First-principles data

Formula & Space group & Case & Functional & Remark & Result \\
\hline
amorphous 4:1:1 indium-gallium-zinc oxide & - & O atom (bonded to 3 In; 3.92 Å from the defect) at interstitial H (charge +1; as a hydroxyl; nearest metals Ga at 2.6 Å, In at 2.6 Å, In at 2.8 Å, In at 3.0 Å and In at 3.3 Å) & r²SCAN & such values missed their lab check; a learned potential made the glass; the structure isn't a minimum in HSE06; includes a lasting rearrangement of the glass & ¹⁷O quadrupole coupling C_Q (eQV_zz/h) -3.20 MHz; EFG tensor asymmetry 0.86 \\
Lu-doped, O-deficient tetragonal ZrO$_{2}$ (P42/nmc) with Lu on 6.25% of cation sites and compensating vacancies on 1.56% of O sites & - & epitaxially strained to the (111) plane of the polar phase at 0% biaxial strain, in its own lowest-energy orientation, single Zr$_{30}$Lu$_{2}$O$_{63}$ SQS & LDA & the same calculation in r2SCAN+rVV10 missed its lab check & ΔE relative to the polar Pca2_1 film -12.9 meV per formula unit \\
α-quartz SiO2 & P3221 & vacancy of Si next to interstitial H, in its lowest form at each charge & HSEsol & depends on the cell's size; not checked against measurements & pressure coefficient of the energy separation from the VBM up to the (+1/0) level 57 meV/GPa; pressure derivative of the (+1/0) level depth below the conduction-band minimum 47 meV/GPa \\
monolayer GeTe in the SnS structure & - & relaxed from a polar initial structure & r²SCAN+rVV10 & not checked against measurements & VBM w.r.t. upper vacuum, at 0.78 ΓX from Γ -4.266 eV; conduction band minimum at 0.80 of the way along Γ–Y relative to the top vacuum level -3.336 eV \\
surface reaction H$_{2}$(ad) → 2 H(ad) on Rh(211) with coadsorbed acetylacetonate (acac) at 2.2 nm⁻² & - & 1.78 nm² cell, acac: acetylacetonate & harmonic transition-state theory on rev-vdW-DF2 & this method missed its lab check on clean surfaces' barriers & log₁₀(k_−1/s⁻¹), reverse step, per site with θ = 1 for each reacting adsorbate, T = 300 °C 7.7; log10 of the unblocked reaction probability per gas-surface encounter at 300 °C (no blocking by the layer) -0.2 \\
Si$_{0.5}$Ge$_{0.5}$(100)-(2×1):H (one H per dimer atom) & - & etch step H2O2(g) → H2O (near the surface, with no covalent bond to it) + O (on the site's neighbour Ge and a further Ge), with the surface's Ge-Ge parted (the first reaction of H2O2 near the Si-Ge back bond of (*Ge)(*GeH)(*Si)SiH), near the site: one Ge that starts bonded to Si at 2.40, Ge at 2.43, Ge at 2.45 and Ge at 2.45 Å, 1.22 nm² cell & HSE06-D3(BJ)//r²SCAN+rVV10 & not checked against measurements; a structure isn't fully relaxed; its electronic state is in doubt; one random arrangement of the alloy & ΔE (separated reactants → product) -1.08 eV \\
(2×1)-reconstructed Si(100) surface with one NH$_{2}$/H pair on every dimer and all NH$_{2}$ on the same side of the row & - & etch step (*Si)2(*SiH)Si(NH2) + HCl(g) → (*Si)2SiCl(NH2) + *SiH2 (HCl breaking the Si-Si dimer bond), simulation box with 1.18 nm² in-plane area & HSE06-D3(BJ)//r²SCAN+rVV10 & r2SCAN+rVV10 missed its lab check on barriers; a higher saddle may lie on the way & energy of the transition state with respect to the infinitely separated reactants 0.68 eV; backward barrier 1.76 eV \\
sinoite (Si$_{2}$N$_{2}$O) & - & Al$_{Si}$–P$_{Si}$ pair, charge +1, spin 1/2, about C1 symmetry, nucleus: O with 2 Si at 1.62 Å, 2.68 Å from the atom with the most spin & HSE & - & Fermi contact hyperfine coupling a$_{iso}$ of ¹⁷O -5.03 MHz; axial component of the ¹⁷O hyperfine tensor, (A∥ − A$_{iso}$)/2 -5.27 MHz; ¹⁷O NQCC -5.41 MHz; asymmetry parameter of the electric-field-gradient (EFG) tensor 0.19; site spin magnetisation (Voronoi-cell integration) 0.027 electrons; s-orbital spin population in the atom's PAW sphere 0.001 electrons \\
N$_{2}$H$_{4}$* → NH$_{2}$NH* + H* on Ir(100) & - & - & RPBE//rev-vdW-DF2 & - & reaction barrier measured from the adsorbed reactant 0.70 eV; energy of the activated complex relative to the reactant in the gas phase -0.33 eV \\
β-Si$_{3}$N$_{4}$(0001) slab capped with 6.0 NH$_{2}$/nm² and 6.0 NH/nm² & - & etch step (*N)2(*NH)Si(OH) + H2O(g) + NH3(g) → (*N)(*NH)Si(OH)2 + *NH + NH3(g) (H2O breaking the Si-N back bond (to *N), with NH3 as the proton's relay), simulation box with 1.50 nm² in-plane area & r²SCAN+rVV10 & this method missed its lab check on barriers & activation barrier relative to the adsorbed reactants 2.28 eV; energy of the transition state with respect to the infinitely separated reactants 1.32 eV; ΔE‡_rev (adsorbed products → TS) 0.74 eV; largest forward energy span between any two states of the reaction profile, including desorption 2.28 eV \\
reactant complex of the gas-phase reaction Ru(dmbd)(CO)2 + Si(CH3)(OSiH3)3 → Ru(Si(OSiH3)3)(dmbd)(CH3)(CO)2 & - & singlet; second reactant: a molecular model of a methyl; surface modeled: a low-k organosilicate; dmbd: 2,3-dimethylbutadiene & r²SCAN-D4//ωB97X-D3(BJ) & not checked against measurements & enthalpy relative to the separated reactants at 298 K -122.5 kJ mol⁻¹ \\
Mg1 Se4 Zn3 & P$\bar{4}$3m, #215 & Si$_{i}$, chemically ordered alloy & HSE & the guest may have taken a host atom's site & distance between Si and its nearest neighbor Se in the +4 charge state 2.29 angstrom \\